{"compound": "Cu8Rh", "space_group": "I4/mmm, No. 139", "method": "r²SCAN", "lattice constant a [Å]": 7.615, "lattice constant c [Å]": 3.649, "density [g/cm³]": 9.595, "mean distance to the nearest neighbour [Å]": 2.513}
{"compound": "Zn2GeSiN4", "space_group": "I-42m, No. 121", "system": "-1% uniaxial strain along [001]", "method": "r²SCAN", "lattice constant a [Å]": 4.326, "lattice constant c [Å]": 9.148, "density [g/cm³]": 5.577, "mean distance to the nearest neighbour [Å]": 1.838, "shortest distance from Si to its first shell of neighbours [Å]": 1.761, "longest distance from Si to its first shell of neighbours [Å]": 1.761}
{"compound": "NiRu2Mo", "space_group": "P-6m2, No. 187", "system": "at 6 GPa", "method": "r²SCAN", "lattice constant a [Å]": 2.699, "lattice constant c [Å]": 8.340, "density [g/cm³]": 11.26, "mean distance to the nearest neighbour [Å]": 2.570, "shortest distance from Ru to its first shell of neighbours [Å]": 2.536, "longest distance from Ru to its first shell of neighbours [Å]": 2.699}
{"compound": "ordered Hf0.5Zr0.5Ag", "space_group": "P4mm, No. 99", "method": "r²SCAN", "lattice constant a [Å]": 3.455, "lattice constant c [Å]": 6.585, "density [g/cm³]": 10.25, "mean distance to the nearest neighbour [Å]": 2.893}